First-principles data

Compound & System & Functional & Remark & Result \\
\hline
Ga-La co-doped wurtzite AlN with 8.33% Ga and 8.33% La on the cation sites & fully relaxed, one Al$_{40}$Ga$_{4}$La$_{4}$N$_{48}$ SQS, uniform switching through the layered hexagonal (P6_3/mmc) structure & DFT (LDA) & not checked against measurements & ferroelectric switching energy barrier 260.9 meV per formula unit; energy difference between the reversed and initial states at fixed dopant positions 5.1 meV per formula unit; ferroelectric polarization P$_{s}$ along c, half of the total reversal 2P_s 128.8 μC/cm² \\
polar orthorhombic (Pca21) ZrO2 with Y on 6.25% of the cation sites and Nb on 6.25% of the cation sites & (001) film at +2% biaxial strain, one quasi-random Zr28Y2Nb2O64 cell, uniform polarization reversal with oxygen crossing the cation planes, through Pbcm & DFT (PBEsol) & not checked against measurements & ferroelectric switching energy barrier 138.0 meV per formula unit; energy difference between the reversed and initial states at fixed dopant positions 0.4 meV per formula unit; ferroelectric polarization P$_{s}$ along c, half of the total reversal 2P_s 70.4 μC/cm² \\
Be-Sn co-doped wurtzite AlN with 25% Be and 25% Sn on the cation sites & zero stress, single Al$_{24}$Be$_{12}$Sn$_{12}$N$_{48}$ SQS, lowest-energy unconstrained switching path found, 48 f.u. reversed & HSE06 on r²SCAN+rVV10 geometries & not checked against measurements & ferroelectric switching energy barrier 71.1 meV per formula unit \\
vacancy-compensated Ag-doped Pca2₁ HfO$_{2}$, Ag on 6.25% of cation sites and vacancies on 4.69% of O sites & unstressed, one Hf$_{30}$Ag$_{2}$O$_{61}$ SQS, uniform polarization inversion, SA-type oxygen displacement across the cation planes, Pbcm structure on the path & DFT (r2SCAN) & not checked against measurements & ferroelectric switching energy barrier 187.1 meV per formula unit; energy difference between the reversed and initial states at fixed dopant positions 21.2 meV per formula unit; ferroelectric polarization P$_{s}$ along c, half of the total reversal 2P_s 65.5 μC/cm² \\
polar o-phase Hf$_{0.5}$Zr$_{0.5}$O$_{2}$ (Pca2_1) doped with Mg on 3.12% of cation sites, with 1.56% of the O sites vacant for charge compensation and a further 1.56% vacant uncompensated & unstressed, one Zr$_{16}$Hf$_{15}$MgO$_{62}$ SQS, uniform polarization inversion, SA-type oxygen displacement across the cation planes, Pbcm structure on the path & DFT (LDA) & not checked against measurements & ferroelectric switching energy barrier 139.3 meV per formula unit; energy difference between the reversed and initial states at fixed dopant positions 7.7 meV per formula unit; ferroelectric polarization P$_{s}$ along c, half of the total reversal 2P_s 66.3 μC/cm² \\
vacancy-compensated Lu-doped Pca2₁ ZrO$_{2}$, Lu on 6.25% of cation sites and vacancies on 1.56% of O sites & (111) thin film, 0% epitaxial strain, one Zr$_{30}$Lu$_{2}$O$_{63}$ SQS supercell, lowest unconstrained path found for ferroelectric switching of 32 f.u. & DFT (r2SCAN) & not checked against measurements & ferroelectric switching energy barrier 28.2 meV per formula unit \\
HfO$_{2}$, polar orthorhombic Pca21 structure, O sublattice 3.12% vacant with no charge compensation & (001) film at -2% biaxial strain, Hf32O62 cell, lowest unconstrained path found for polarization reversal in 32 formula units & DFT (r2SCAN) & not checked against measurements; a path that begins at a vacancy wasn't tried & ferroelectric switching energy barrier 34.7 meV per formula unit \\
polar o-phase Hf$_{0.5}$Zr$_{0.5}$O$_{2}$ (Pca2_1) doped with La on 6.25% of cation sites, with 1.56% of the O sites vacant for charge compensation and a further 3.12% vacant uncompensated & fully relaxed, one Hf$_{15}$Zr$_{15}$La$_{2}$O$_{61}$ SQS, uniform switching through the tetragonal P4_2/nmc structure & HSE06 on r²SCAN+rVV10 geometries & not checked against measurements; the tetragonal structure is distorted & ferroelectric switching energy barrier 59.0 meV per formula unit \\
P-doped wurtzite GaN (4.17% anion substitution) & σ = 0, Ga$_{48}$P$_{2}$N$_{46}$ cell, lowest unconstrained +P → −P path found for 48 f.u. & HSE06 on r²SCAN+rVV10 geometries & not checked against measurements & ferroelectric switching energy barrier 111.4 meV per formula unit \\
Be-Si co-doped wurtzite GaN with 8.33% Be and 8.33% Si on the cation sites & fully relaxed, one Ga$_{40}$Be$_{4}$Si$_{4}$N$_{48}$ SQS, uniform switching through the layered hexagonal (P6_3/mmc) structure & HSE06 on r²SCAN+rVV10 geometries & not checked against measurements & ferroelectric switching energy barrier 457.7 meV per formula unit \\
vacancy-compensated Y-doped Pca2₁ HfO$_{2}$, Y on 12.5% of cation sites and vacancies on 3.12% of O sites & (111) thin film, in-plane biaxial strain 0%, one Hf$_{28}$Y$_{4}$O$_{62}$ quasirandom supercell, homogeneous ferroelectric switching along the Pbcm path in which O²⁻ penetrates the cation planes & DFT (r2SCAN) & not checked against measurements & ferroelectric switching energy barrier 192.7 meV per formula unit; energy difference between the reversed and initial states at fixed dopant positions 22.4 meV per formula unit; ferroelectric polarization P$_{s}$ along c, half of the total reversal 2P_s 70.5 μC/cm² \\
wurtzite AlN with Sr on 4.17% of the cation sites and Zr on 4.17% of the cation sites & stress-free, one quasi-random Al44Sr2Zr2N48 cell, uniform polarization reversal through the layered hexagonal structure & r²SCAN+rVV10 & not checked against measurements & ferroelectric switching energy barrier 239.5 meV per formula unit; energy difference between the reversed and initial states at fixed dopant positions 12.9 meV per formula unit; ferroelectric polarization P$_{s}$ along c, half of the total reversal 2P_s 128.0 μC/cm² \\
polar orthorhombic ZrO$_{2}$ (space group 29) with a cation-site Sn fraction of 6.25% & film orientation (001), biaxial strain 0%, one Zr$_{30}$Sn$_{2}$O$_{64}$ SQS, switching path: uniform, via tetragonal & HSE06 on r²SCAN+rVV10 geometries & not checked against measurements & ferroelectric switching energy barrier 40.9 meV per formula unit \\
wurtzite GaN with Lu on 33.3% of the cation sites & (0001) film at -2% biaxial strain, one quasi-random Ga32Lu16N48 cell, lowest unconstrained path found for polarization reversal in 48 formula units & r²SCAN+rVV10 & not checked against measurements & ferroelectric switching energy barrier 77.0 meV per formula unit \\
polar orthorhombic (Pca21) ZrO2 with Y on 9.38% of the cation sites and V on 9.38% of the cation sites & stress-free, one quasi-random Zr26Y3V3O64 cell, uniform polarization reversal through the tetragonal structure & HSE06 on r²SCAN+rVV10 geometries & not checked against measurements; the polar phase is strongly distorted & ferroelectric switching energy barrier 22.3 meV per formula unit \\
Sr-Zr co-doped wurtzite AlN with 8.33% Sr and 8.33% Zr on the cation sites & zero stress, single Al$_{40}$Sr$_{4}$Zr$_{4}$N$_{48}$ SQS, lowest-energy unconstrained switching path found, 48 f.u. reversed & HSE06 on r²SCAN+rVV10 geometries & not checked against measurements & ferroelectric switching energy barrier 71.3 meV per formula unit \\
Li-Y co-doped wurtzite ZnO with 8.33% Li and 8.33% Y on the cation sites & fully relaxed, one Zn$_{40}$Li$_{4}$Y$_{4}$O$_{48}$ SQS, uniform switching through the layered hexagonal (P6_3/mmc) structure & DFT (r2SCAN) & not checked against measurements & ferroelectric switching energy barrier 70.8 meV per formula unit; energy difference between the reversed and initial states at fixed dopant positions -4.2 meV per formula unit; ferroelectric polarization P$_{s}$ along c, half of the total reversal 2P_s 74.0 μC/cm² \\
Ca-Ge co-doped wurtzite AlN with 4.17% Ca and 4.17% Ge on the cation sites & zero stress, single Al$_{44}$Ca$_{2}$Ge$_{2}$N$_{48}$ SQS, lowest-energy unconstrained switching path found, 48 f.u. reversed & DFT (PBEsol) & not checked against measurements & ferroelectric switching energy barrier 85.2 meV per formula unit \\
polar orthorhombic ZrO$_{2}$ (space group 29) with a cation-site Ce fraction of 12.5% & film orientation (111), biaxial strain -2%, one Zr$_{28}$Ce$_{4}$O$_{64}$ SQS, switching path: uniform, via tetragonal & DFT (r2SCAN) & not checked against measurements & ferroelectric switching energy barrier 21.7 meV per formula unit; energy difference between the reversed and initial states at fixed dopant positions 9.8 meV per formula unit; ferroelectric polarization P$_{s}$ along c, half of the total reversal 2P_s 48.7 μC/cm² \\
wurtzite Al$_{0.75}$Sc$_{0.25}$N with Si on 8.33% of the cation sites and C on 8.33% of the anion sites & fully relaxed, one Al$_{32}$Sc$_{12}$Si$_{4}$C$_{4}$N$_{44}$ SQS, uniform switching through the layered hexagonal (P6_3/mmc) structure & DFT (r2SCAN) & not checked against measurements & ferroelectric switching energy barrier 181.5 meV per formula unit; energy difference between the reversed and initial states at fixed dopant positions 46.0 meV per formula unit; ferroelectric polarization P$_{s}$ along c, half of the total reversal 2P_s 118.6 μC/cm² \\
Zn-Sn co-doped wurtzite GaN with 8.33% Zn and 8.33% Sn on the cation sites & fully relaxed, one Ga$_{40}$Zn$_{4}$Sn$_{4}$N$_{48}$ SQS, uniform switching through the layered hexagonal (P6_3/mmc) structure & DFT (PBEsol) & not checked against measurements & ferroelectric switching energy barrier 405.1 meV per formula unit; energy difference between the reversed and initial states at fixed dopant positions 1.3 meV per formula unit; ferroelectric polarization P$_{s}$ along c, half of the total reversal 2P_s 130.4 μC/cm² \\
Zn-Ti co-doped wurtzite AlN with 16.7% Zn and 16.7% Ti on the cation sites & uniform switching path through layered-hexagonal, (0001) film, ε$_{biax}$ = +2%, one quasirandom Al$_{32}$Zn$_{8}$Ti$_{8}$N$_{48}$ cell & r²SCAN+rVV10 & not checked against measurements & ferroelectric switching energy barrier 199.2 meV per formula unit; energy difference between the reversed and initial states at fixed dopant positions -2.5 meV per formula unit; ferroelectric polarization P$_{s}$ along c, half of the total reversal 2P_s 118.5 μC/cm² \\
orthorhombic Pca2₁ ZrO$_{2}$ & (101) film, biaxial strain ε = +3%, lowest-lying unconstrained +P to −P path found, 32 f.u. & r²SCAN+rVV10 & not checked against measurements & ferroelectric switching energy barrier 7.2 meV per formula unit \\
polar orthorhombic (Pca21) ZrO2 with Y on 6.25% of the cation sites and W on 3.12% of the cation sites & stress-free, one quasi-random Zr29Y2WO64 cell, uniform polarization reversal with oxygen crossing the cation planes, through Pbcm & DFT (LDA) & not checked against measurements & ferroelectric switching energy barrier 130.7 meV per formula unit; energy difference between the reversed and initial states at fixed dopant positions 0.3 meV per formula unit; ferroelectric polarization P$_{s}$ along c, half of the total reversal 2P_s 66.4 μC/cm² \\